First-principles data

With r2SCAN+SOC, we obtain for BaPt3Cu2 (P6/mmm) a volume of 18.0 A^3/atom.

Calculations on Pd2AsTe3 (P-3m1) with TM yield a volume of 22.5 A^3/atom.